Formula  Symmetry  Method  Remark  Result
CsRb3As4H4  P1, triclinic  DFT (PBEsol)  doubtful: it relaxed to a cell whose proportions differ from the given one's by over 8%  hole mass (harmonic mean over directions) 0.429 m_e; shear modulus (Hill average) 7.06 GPa; Young's modulus (Hill average) 17.85 GPa; highest zone-centre vibration of the computed cell 1937 cm⁻¹; energy of mixing from CsAsH and RbAsH in the C2/m structure 3.216 meV/atom; Poisson's ratio (Hill average) 0.264
CdAlAsS  R3m, rhombohedral  r2SCAN meta-GGA  -  hole mass (harmonic mean over directions) 0.290 m_e
LuSb2O4Cl  P4/mmm  LDA (VWN)  -  hole mass (harmonic mean over directions) 0.813 m_e
Sr2ScTaO6  P4/mmm, tetragonal  TASK  doubtful  hole mass (harmonic mean over directions) 0.773 m_e
Ag2MgSnCl6  R3, rhombohedral  DFT (PBEsol)  -  hole mass (harmonic mean over directions) 1.534 m_e; shear modulus (Hill average) 8.45 GPa; Young's modulus (Hill average) 23.82 GPa; elastic constant C11 57.62 GPa; elastic constant C12 38.43 GPa
K3Na2AgTe3  Amm2, orthorhombic  HSE06 hybrid DFT  -  hole mass (harmonic mean over directions) 0.549 m_e
Sr4Sb2O  I4mm, tetragonal  TASK  -  hole mass (harmonic mean over directions) 0.381 m_e
K2LiScI3Br3  Cm  DFT (PBEsol)  doubtful  hole mass (harmonic mean over directions) 1.226 m_e
Cd2AsCl  I-42d, tetragonal  DFT (PBEsol)  doubtful  hole mass (harmonic mean over directions) 4.714 m_e
ordered In0.8Al0.2P  I-4m2, tetragonal  DFT-LDA  -  hole mass (harmonic mean over directions) 0.162 m_e
Cs2MgI3Br  Immm, orthorhombic  DFT (PBEsol)  doubtful  hole mass (harmonic mean over directions) 2.909 m_e
Mg2CdTeO6  R3, rhombohedral  HSE06 hybrid DFT  doubtful  hole mass (harmonic mean over directions) 1.906 m_e
BaZnPH  P3m1, trigonal  r2SCAN meta-GGA  -  hole mass (harmonic mean over directions) 2.673 m_e
Sc2InYN4  Cmmm  DFT (PBEsol)  doubtful: two programs disagree under PBEsol  hole mass (harmonic mean over directions) 0.414 m_e
ordered Mg0.6Hg0.4Se  I-4m2, tetragonal  r2SCAN meta-GGA  -  hole mass (harmonic mean over directions) 0.404 m_e
Ra2YSbO6  Fm-3m, cubic  BEEF-vdW  doubtful  hole mass (harmonic mean over directions) 1.571 m_e
AuAsS2  Pm, monoclinic  r2SCAN+D3(BJ)  doubtful  hole mass (harmonic mean over directions) 0.950 m_e
CaTaVO6  Cm, monoclinic  MVS  -  hole mass (harmonic mean over directions) 5.562 m_e
MgZn2Cd3Se3Te3  Cm, monoclinic  HSE06 hybrid DFT  -  hole mass (harmonic mean over directions) 0.280 m_e; energy of mixing from MgCdSeTe and ZnCdSeTe in the R3m structure 0.289 meV/atom
LiSrP  P4/nmm, tetragonal  r2SCAN meta-GGA  -  hole mass (harmonic mean over directions) 0.369 m_e
Fr2MnCl6  Fm-3m, cubic  r2SCAN meta-GGA  doubtful  hole mass (harmonic mean over directions) 2.914 m_e
Ti3Mn3IrRh2Sn3  Imm2, orthorhombic  r2SCAN meta-GGA  doubtful: the gap is so narrow that the bands may be inverted  hole mass (harmonic mean over directions) 0.341 m_e
ordered AlAs0.2Sb0.8  R3m, rhombohedral  r2SCAN meta-GGA  -  hole mass (harmonic mean over directions) 0.219 m_e
Ga4SnO8  C2/m, monoclinic  r2SCAN meta-GGA  doubtful  hole mass (harmonic mean over directions) 2.945 m_e